First-principles data

r2SCAN+rVV10 run on Ruddlesden-Popper Ba5Sn4O13, stress-free, space group I4/mmm, the ideal Ruddlesden-Popper cell's axes a ≤ b (remark: not checked against measurements) finished: mean bond angle at the anions that join octahedra = 179.4 degrees
r2SCAN on PBEsol geometries run on NiAl [Pm-3m], randomly placed Ta atoms on Al sites, 6.1 per 100 lattice sites, or 12% of the Al sites, begun with parallel moments (remark: this functional tends to overestimate metals' moments) finished: mean size of an atom's magnetic moment = 0.00 μB, largest size of an atom's magnetic moment = 0.23 μB
rev-vdW-DF2 run on TiCpCl3 adsorbed on Si-terminated C54-TiSi2(111) precovered with 3.3 (Cp) per nm², slab cell with a surface area of 1.82 nm² (remark: this method missed its lab check on clean surfaces) finished: adsorption energy (negative if bound) = -0.65 eV
DFT (r2SCAN) run on 4H-SiC [P63mc, #186], C self-interstitial neighboring Mg at the Si position, Si k-site, spin moment 1 μB at q = +1, 0 μB at q = 0, not the ground-state structure at q = 0 but a metastable one (remark: it has rearranged away from the named sites) finished: mass-weighted displacement ΔQ between the charge states (+1/0) = 1.57 amu^½ Å, largest displacement of an atom between the charge states (+1/0) = 0.22 Å
r2SCAN+rVV10 run on Zn2SiO4 in the amorphous state, reaction Zn-O + H2 → Zn-H + H-O of one molecule with one Zn-O bond, single representative site, r(Zn–O) = 1.94 Å, 4 O on the attacked Zn, 1 Si + 2 Zn on the leaving O, angles to the bond 101°/134° (remark: not checked against measurements; a learned potential made the glass; the search is unsure in glasses with a metal) finished: energy of the molecule beside the bond before it reacts (relative to the free gas and the empty glass) = 0.40 eV
DFT (r2SCAN) run on wurtzite GaN [P63mc], B on Ga's site next to Li on Ga's site, charge -2, C1 symmetry, local vibrational mode: the 3rd highest of 8 found about its light atoms, in a phonon gap (remark: its lab check passed, but had no case like this; further local modes may be missing) finished: harmonic wavenumber = 506 cm-1, harmonic wavenumber (¹⁰B in place of ¹¹B at the defect's B) = 512 cm-1
transition-state theory on rev-vdW-DF2//r2SCAN+rVV10 run on H-terminated Si(110) (one H per surface Si atom), etch step (*Si)(*SiH)2SiI + HI(g) → (*SiH)2SiI2 + *SiH (HI breaking the Si-Si back bond), A_cell = 1.25 nm² (remark: r2SCAN+rVV10 missed its lab check on barriers) finished: log10 of the rate of crossing the barrier in s⁻¹ (from the gas at 1 Torr, per free site, 25 °C) = -31.3, log10 of the rate of crossing the barrier in s⁻¹ (from the gas at 1 Torr, per free site, 250 °C) = -16.5, log10 of the rate of crossing the barrier in s⁻¹ (from the gas at 1 Torr, per free site, 600 °C) = -8.5, log10 of the rate constant of crossing the barrier in s⁻¹ (from the adsorbed state, 25 °C) = -24.9, log10 of the rate constant of crossing the barrier in s⁻¹ (from the adsorbed state, 250 °C) = -8.9
DD-PBE0 on HSE06 geometries run on wurtzite AlN, Sc at the Al position neighboring Li at the Al position, charge -1, spin 1/2, about Cs symmetry, nucleus: N with 4 Al at 1.89 to 1.91 Å, 2.89 Å from the atom with the most spin, mean of 2 alike finished: isotropic ¹⁴N hyperfine coupling a = 3.63 MHz, axial ¹⁴N hyperfine coupling b (A∥ = a + 2b) = 2.35 MHz, quadrupole coupling eQVzz/h of ¹⁴N = -0.14 MHz, net spin on the atom (in its Voronoi cell) = 0.041 electrons
r2SCAN+rVV10 run on α-cristobalite SiO2(101) with 4.9 single silanols per nm², Br atom (bonded to Ta; Br-Ta 2.40 Å) of intact adsorbed TaBr5, coverage 0.61 per nm² finished: height above the adsorbate-free surface's top heavy atom = 4.3 Å
DFT (r2SCAN) run on Pt2Al3 [P-3m1, #164], free-standing [10-10] NW (diameter 1.03 nm), 38 atoms per unit cell, composition Al22Pt16 finished: mean change in bond length on relaxing from the ideal cut = -1.2 %, largest distance between nuclei across the wire = 9.6 Å
DFT (r2SCAN) run on GaP [F-43m], Si on Ga's site at the P core of the Lomer edge dislocation, Burgers vector 1/2⟨110⟩, line along ⟨110⟩, glide plane (001), core structure: 5/7 ring, one defect per 15.4 Å of line (remark: this method missed its lab check in Si; includes the potential of a charged line, which depends on the cell; the crystal between the cell's cores is strongly sheared) finished: binding energy to the dislocation (positive if they attract, Fermi level 0.34 eV above the valence band) = 0.27 eV, binding energy to the dislocation (positive if they attract, Fermi level 1.14 eV above the valence band) = 0.27 eV
rev-vdW-DF2 run on reaction HfCp2Cl2* → Hf(cyclo[CCHCHCHCH])CpCl2* + H* on Si-terminated HfSi(210) (axes b < c < a) finished: C-H distance in the transition state (breaking bond) = 1.52 Å, magnitude of the transition state's imaginary frequency (rigid slab) = 975 cm-1, net Bader charge on the adsorbate in the transition state = -0.86 e, zero-point correction to the forward barrier = -0.18 eV